amorphous gallium zinc oxide with an atomic Ga:Zn ratio of 5:1, Ga atom (bonded to 4 O; 2.47 Å from the defect) at interstitial H (charge -1; as a hydroxyl; nearest metals Ga at 2.4 Å, Ga at 2.5 Å, Ga at 2.6 Å, Ga at 2.6 Å and Ga at 2.9 Å); LAK on r2SCAN geometries (remark: such values missed their lab check; a learned potential made the glass; metals trap two of the electrons; includes a lasting rearrangement of the glass); C_Q (e²qQ/h) of ⁷¹Ga: -30.6 MHz
MgO (Fm-3m), Na on Mg's site next to interstitial H, charge 0, Cs symmetry; RPBE at r2SCAN's lattice; hydrogen–oxygen bond distance in the defect center: 0.973 Å; d(H···O) from the defect H to the closest acceptor it faces: 2.257 Å; sodium–hydrogen bond distance in the defect center: 1.801 Å
SiH2Cl2* on Si-terminated RhSi(011) (MnP prototype, b < a < c) at a preadsorbed F coverage of 10.1 nm⁻², periodic surface cell of 1.58 square nanometres; optB88-vdW//rev-vdW-DF2 (remark: the same calculation in rev-vdW-DF2 missed its lab check on clean surfaces; the surface itself rearranges; the layer rearranges into a lower form than its reference; an adsorbed state may be short-lived; the layer has a lower arrangement that the search missed; may include a further rebuilding of the surface); shift in adsorption energy vs. the clean surface (positive if weaker): 0.00 eV
reaction IrCp(CO)2* → Ir(cyclo[CCHCHCHCH])(CO)2* + H* on Ir(111) precovered with 7.4 O per nm², periodic surface cell of 1.61 square nanometres; optB88-vdW//rev-vdW-DF2 (remark: the same calculation in rev-vdW-DF2 missed its lab check on clean surfaces' barriers; the barrier may be far too high, as the path may not begin at the reactant's lowest pose; it binds differently on the clean surface); ΔΔE_TS (covered − clean, each vs. gas phase): 2.08 eV
monoclinic ZrO2 (P21/c), N on O's site next to Ti on Zr's site, in its lowest form at each charge; r²SCAN (remark: its two charges lie on unlike sites or axes; not checked against measurements); transition level (2+/1-) above Ev: 1.24 eV; pressure coefficient of ε(+2/-1) − EV: 1 meV/GPa; pressure derivative of the (+2/-1) level depth below the conduction-band minimum: 0 meV/GPa
the reaction SiCl4* → SiCl3* + Cl* on Si-terminated IrSi(011) (axes b < a < c) precovered with 7.6 Cl per nm², 1.57 nm² cell; harmonic transition-state theory on r2SCAN+rVV10//rev-vdW-DF2 (remark: the same calculation in rev-vdW-DF2 missed its lab check on clean surfaces' barriers; the barrier may be too high, as the path starts above the reactants' lowest state; the layer rearranges into a higher form than its reference, and a lower one may exist; may be too fast, as any rise to the separated fragments isn't counted); log10 of the rate constant of the forward reaction in s⁻¹ at 200 °C: -18.8; log10 of the rate constant of the forward reaction in s⁻¹ at 300 °C: -13.4; log10 of the rate constant of the forward reaction in s⁻¹ at 400 °C: -9.7; log₁₀ of the reaction probability per gas-surface collision at 300 °C, without blocking by the layer: -26.4
α-AlF3(01-12) with one added AlF3 unit, reaction Al(OiPr)2* + F* → AlF(OiPr)2(g) at the added Al atom (originally bonded to 5 F), 1.92 nm² cell; rev-vdW-DF2//r2SCAN+rVV10 (remark: not checked against measurements); energy cost of releasing the etch product from the surface into the gas phase: 3.99 eV
Ru (P63/mmc), solute Mn on the (0001) surface, unreconstructed, with the B step (close-packed, with a triangular microfacet), on the vicinal (01-19) surface with terraces 10.5 Å wide on average, between A and B steps in turn, one Mn per 8.1 Å of step, with Mn in place of a top-layer Ru atom at the step's foot; r2SCAN+rVV10 on rescaled PBEsol geometries (remark: relaxed with another moment than this method's; this functional magnetizes the slab); Mn magnetic moment: 3.2 μ_B
O vacancy near the interface of SiO2 on relaxed Si0.5Ge0.5(001), 0.1 Å into the Si0.5Ge0.5 from interface 1, total charge 0, reaction: Si-Si + H2 → Si-H + H-Si; HISS + transition-state theory with a kT/h prefactor (remark: one path at one site in one model; the reactants have a lower arrangement; not checked against measurements); log₁₀ of the forward reaction rate (s⁻¹) including zero-point energy at 125 °C: -7.1; log₁₀ of the forward reaction rate (s⁻¹) including zero-point energy at 400 °C: 1.3
α-cristobalite SiO2(101) with 4.9 single silanols per nm², reaction O-Co(C5H5)* + H2 → O-CoH* + CpH (co-reactant's ligand exchange; following O-H* + CoCp2 → O-Co(C5H5)* + CpH; the grafted Co is bonded to one O and one OH of the surface), 1.63 nm² cell; r2SCAN+rVV10 (remark: the reference surface isn't in its lowest form); Bader charge of reacting Co (TS): 0.87 e
Si–H bond breaking in the native-oxide-on-silicon model Si(OSiH3)2(SiH3)–H by the HF2⁻ anion and NH4⁺ cation in aqueous solution, associative route in 1 M pre-associated etchant with 3 extra explicit solvent waters; ωB97M-V/SMD//B3LYP-D4 (remark: this method missed its lab check; the change with temperature is unreliable); Gibbs free energy barrier at 80 °C (largest rise from the reactants or any preceding minimum): 72.9 kJ mol⁻¹; log10 of the per-bond transition state theory rate in s⁻¹ at 80 °C with 1 M preformed etchant complex: 2.1
amorphous indium zinc oxide with an atomic In:Zn ratio of 2:1, O atom (of a hydroxyl; neighbours In at 2.11 Å (which has 5 O), In at 2.28 Å (6 O); H at 0.994 Å; 0.99 Å from the defect) at interstitial H (charge +1; as a hydroxyl; nearest metals Zn at 2.5 Å, In at 2.6 Å, In at 2.6 Å, Zn at 2.7 Å and In at 2.8 Å), convolved with a 1 eV broadening function, energies calibrated on the observed peak of ZnO; r2SCAN with a full core hole (remark: not checked against measurements; a learned potential made the glass); O K-edge XANES peak height (absolute cross section, peak 1 of 2): 0.63 Mb; O K-edge XAS peak cross-section (peak 2 of 2): 1.67 Mb
adsorbate-free Cu(111) surface, ordered monolayer of the carboxylic acid C8H8O2 (R-COOH → RCOO* + ½ H2, R = benzyl), packing density 3.64 molecules/nm², 1 per supercell; r2SCAN+rVV10 on rev-vdW-DF2 geometries (remark: this kind of calculation missed its lab check; such changes were mostly too negative); Φ_coated − Φ_uncoated: -0.69 eV
solid Fe(C12H13)(C5H5) (C12H13 has SMILES C1=CC(CCc2ccc[cH-]2)=CC1), molecular crystal, P21/c, Z = 4 (primitive cell), ordered model of the disordered structure; r2SCAN+rVV10//rev-vdW-DF2 (remark: the same calculation in rev-vdW-DF2 missed its lab check on differences between like compounds); electronic sublimation energy (no vibrational corrections): 129.8 kJ mol⁻¹; estimated sublimation enthalpy ΔH_sub at 298 K (static ΔE_sub − 2RT): 124.8 kJ mol⁻¹
gaseous SiMe3(CH2Ph), name: (benzyl)trimethylsilane; binary-encounter-Bethe (BEB) theory on G0W0 levels//ωB97X-D3(BJ) (remark: not checked against measurements); electron collisional ionisation rate coefficient in a Maxwellian plasma with kT_e = 2 eV: 9.4e-16 m³/s; electron collisional ionisation rate coefficient in a Maxwellian plasma with kT_e = 3 eV: 7e-15 m³/s; electron collisional ionisation rate coefficient in a Maxwellian plasma with kT_e = 5 eV: 4.4e-14 m³/s; electron collisional ionisation rate coefficient in a Maxwellian plasma with kT_e = 10 eV: 2.2e-13 m³/s
clean monoclinic HfO2(-111), reaction WF5* → WF4* + F* (further dissociation; following WF6 → WF5* + F*; the grafted W is bonded to two O of the surface), 1.31 nm² simulation cell; ωB97M-V//r2SCAN+rVV10 (remark: not checked against measurements); ΔE_rxn: -0.84 eV; E_rxn to the product, at the best site located: -1.95 eV
substitutional B on the Si site with added H near the HfO2/Si(001) interface, 8.6 Å deep in Si, interface 1, top HfO2/Si(001) interface; TASK (remark: one site in one model; one charge is only metastable; the passivant doesn't stay bonded at the defect; the same calculation in HSE06 missed its lab check); defect level (-1/-2) above EV of silicon: 1.47 eV
rock-salt CaO with 8 Sr for Ca in 16 formula units, one quasi-random cell, stress-free, space group P1, pseudocubic axes a ≤ b ≤ c; PBEsol (remark: the same calculation in PBEsol on the r2SCAN+rVV10 structure missed its lab check); electronic contribution to the permittivity along a: 3.88; electronic dielectric constant ε∞ along b: 3.88; ε∞ along c: 3.88
α-Al2O3 (#167), Cl–Si complex (ClO–SiAl), charge -1, spin 1/2, about C1 symmetry, nucleus: Al with 6 O at 1.87 to 2.21 Å, 2.48 Å from the atom with the most spin; PBEsol on HSE06 geometries (remark: the isotropic part lacks core polarization); isotropic component of the aluminum-27 hyperfine interaction: 111 MHz; b(²⁷Al) = (A∥ − A_iso)/2: 5.61 MHz
Ga on Si's site near the interface of SiO2 on the polar faces of GaN, 2.0 Å into the amorphous SiO2 from interface 2, the N face, (000-1), of GaN against SiO2, at a site bonded to 1 N + 3 O; r²SCAN (remark: one site in one model; the same calculation in HSE06 missed its lab check); Et − Ev (0/-1), GaN: 0.62 eV
surface reaction SiHCl3_ad → SiHCl2_ad + Cl_ad on Si-terminated NbSi2(10-12) in the presence of 16.3 coadsorbed F per nm², periodic surface cell of 1.53 square nanometres; rev-vdW-DF2 (remark: not checked against measurements; the surface itself rearranges; the layer rearranges into a higher form than its reference, and a lower one may exist; an adsorbed state may be short-lived; the layer has a lower arrangement that the search missed; may include a further rebuilding of the surface); reaction energy for separately adsorbed reactants and products: 1.56 eV
hydrogen-free a-SiOC containing 9 at.% carbon (Si42C10O64 cell), reaction Si-O + CH3OH → Si-OCH3 + H-O of one molecule with one Si-O bond, single site chosen for low product energy, bond length: 1.68 Å, attacked Si coordination: 3 O + 1 C, leaving O coordination: 2 Si, bond angle at that O: 125°; PBE0-D3(BJ) on r2SCAN+rVV10 geometries (remark: barely checked against measurements; the glass is a bond-switching model; probably about 0.2 eV too low, to judge by coupled cluster on molecules); TS energy (relative to the isolated molecule and bare glass): -0.32 eV; activation energy Ea from the lowest-energy pre-reaction state at the bond: 0.24 eV
4H-SiC (P63mc), interstitial Ni, 4H polytype, charge +1, 1 unpaired electron; PBEsol (remark: rough, as its electronic state depends on the k-points; sensitive to a small gap between the defect's levels); Ni–Si stretching force constant for the 3rd nearest Si atom: 5.6 eV/Å²; k_stretch(Ni–Si) for the 4th nearest Si: 5.0 eV/Å²; k_stretch(Ni–Si) for the 5th nearest Si: 4.6 eV/Å²; k_stretch(Ni–Si) for the 6th nearest Si: 4.2 eV/Å²
cubic AlIr (#221), vacancy-assisted Hf migration, Al-site substitutional–vacancy pair, vacancy also on the Al site; r²SCAN (remark: not checked against measurements; the ideal crystal is unstable in this method; activation energies built on it missed their lab check); 3D migration barrier: 3.65 eV; peak energy of the highest impurity–vacancy exchange step, measured from the most strongly bound impurity–vacancy pair: 3.65 eV